First-principles data

Within PBE, ordered Ge₀.₁₂₅Si₀.₈₇₅ in #121 (-0.5% equibiaxial strain in (001)) is found to have a calculated energy gap of 0.47 eV.
Within PBEsol, beta-Zr₂N₂S (under 1.5 GPa) is found to have a volume change of -0.852 %.
Within PBE, Sn₂ScKO₆ in #123 is found to have a mh* (harmonic average over directions) of 1.567 m₀.
ordered In₀.₆₂₅Al₀.₃₇₅N in #12 (-0.5% equibiaxial strain in (010)) was studied in r2SCAN, where its maximum first-shell bond length around nitrogen equals 2.340 Å and its strain along the (010) plane normal equals 0.291 %.
Within PBEsol, Ti₂ZrHfO₈ in #25 is found to have a calculated minimum vertical band gap of 2.442 eV.
SnZrSe₄ in #115 was studied in PET-OMat-S (machine-learned potential) (remark: without LO-TO splitting), where its maximum zone-center phonon frequency (no LO-TO splitting) equals 218 1/cm.
SnGeSi₂O₈ in #44 was studied in AM05, where its cell volume per atom equals 9.4 Å^3/atom.
Within PBE, rock salt ScN (under 5 GPa) is found to have a DOS near EF (about ±0.2 eV) of 0.023 states/eV per atom.
Within PBE+D3(BJ), RuTa₄S₈ in #164 is found to have a calculated energy gap of 0.00 eV.
Within PBEsol, ilmenite-type TiZnO₃ is found to have an ε(0) of 25.4. Measurements on it find a static permittivity of 21 (ceramic, microwave frequency).
ZnHgCdS₃ in #156 was studied in PBE, where its mass per unit volume equals 5.398 g/cm^3, its mean nearest-neighbour distance equals 2.468 Å, its lattice constant a equals 4.084 Å, its c lattice constant equals 10.11 Å and its mean distance between the sulfur site and the 4 closest atoms equals 2.513 Å.
Within PET-MAD-S 1.6 (machine-learned potential), AgLiH₃ in #161 is found to have a cell volume per atom of 9.3 Å^3/atom.